BaHf4S8 [R-3m] | r2SCAN+rVV10 (remark: metallic, and in good metals electrons carry most of the heat) | K/G 1.57 | longitudinal sound velocity vL 3.91 km s⁻¹ | transverse wave speed cT 2.30 km s⁻¹ | vm 2.55 km s⁻¹ | θ_Debye 256 K | glass limit of κ_lat 0.54 W/(m K)
MgZn3O4 [Pmn21] | DFT-r2SCAN | K/G 3.26 | longitudinal sound velocity vL 6.35 km s⁻¹ | transverse wave speed cT 2.96 km s⁻¹ | vm 3.33 km s⁻¹ | θ_Debye 436 K | glass limit of κ_lat 1.3 W/(m K)
P2S8Ti [P-4n2] | r2SCAN+rVV10 | K/G 2.39 | longitudinal sound velocity vL 3.50 km s⁻¹ | transverse wave speed cT 1.82 km s⁻¹ | vm 2.03 km s⁻¹ | θ_Debye 210 K | glass limit of κ_lat 0.48 W/(m K)
AlMg3Sn4Sr2 [P-4m2] | DFT-r2SCAN (remark: metallic, and in good metals electrons carry most of the heat) | K/G 4.17 | longitudinal sound velocity vL 3.54 km s⁻¹ | transverse wave speed cT 1.51 km s⁻¹ | vm 1.71 km s⁻¹ | θ_Debye 168 K | glass limit of κ_lat 0.40 W/(m K)